Simulation summary

elementary step CH3C(C)CHC(CH2)CH3* + * → CH3C(C)CHC(CH)CH3* + H* on Ru(0001)
functional: optB88-vdW//rev-vdW-DF2
remark: the same calculation in rev-vdW-DF2 missed its lab check
forward activation barrier from the adsorbed reactant: 0.40 eV